crystal	symmetry	case	functional	result	experiment
AsSeCl	P3m1, trigonal	at 3 GPa	HSE06+D3	lowest zone-center optical phonon frequency (negative if imaginary) 107.6 cm⁻¹	-
Cu2CdVS2Se2	Fmm2, orthorhombic	-	SevenNet-l3i5 (machine-learned potential)	ΔH_f -0.46 eV atom⁻¹	-
B4 MgSe	-	-3% biaxial strain in the (10-10) plane	hybrid DFT (HSE06)	calculated smallest direct gap 3.601 eV; strain energy 10.31 meV/atom; mean biaxial stress (tension positive) -2.070 GPa	unstrained MgSe (zinc blende, F-43m): band gap = 4.05 eV (300 K)
WNi3	I4/mmm, tetragonal	-	PET-OMat-S (machine-learned potential)	volume 11.9 Å3/atom	-